Formula & Space group & Case & Method & Volume per atom [Å³ per atom] \\
\hline
AsF$_6$NS$_2$ & C2/m, #12 & under an applied pressure of 0.5 GPa & PET-OMat-S+D3(BJ) (machine-learned potential) & 15 \\
niobium diphosphide & C2/m, #12 & ε$_{biax}$ = +1% in the (001) plane & SCAN+rVV10 & 16 \\
Pd$_2$Ta$_3$ & I4/mmm, #139 & ε$_{biax}$ = -1% in the (001) plane & SevenNet-0 (machine-learned potential) & 17 \\
AsHSrZn & P3m1, #156 & - & r²SCAN+SOC & 19 \\
AlCa$_2$NO$_2$ & Cmc2$_1$, #36 & - & r²SCAN+D3(BJ) & 14 \\
PtAg2CuAl4 & P3m1 & - & hybrid DFT (HSE06) & 16 \\
AuPtTi$_2$ & Cmmm, #65 & - & DFT (r2SCAN) & 16 \\
AgAsS$_4$Sn & Imma, #74 & - & PET-OMAD-S (machine-learned potential) & 22 \\
CaAgAl4 & F-43m & - & AM05 & 19 \\
CaCo$_2$Ge$_2$ & I4/mmm, #139 & - & SOGGA & 16 \\
In2Te & P-3m1 & - & BEEF-vdW & 36 \\
NbMnTe4 & P2/m & - & r²SCAN+rVV10 & 28 \\
AgBaBiSr & F$\bar{4}$3m, #216 & ε$_{biax}$ = +4.5% in the (111) plane & AM05 & 36 \\
L12 CrPd$_3$ & - & -1% strain applied along the [001] axis & r²SCAN+rVV10 & 15 \\
AuBa$_2$Cu & Fm$\bar{3}$m, #225 & - & DFT (r2SCAN) & 31 \\
ordered Cd$_{0.5}$Zn$_{0.5}$Se$_{0.25}$Te$_{0.75}$ & P3m1, #156 & - & PET-OMat-S (machine-learned potential) & 31 \\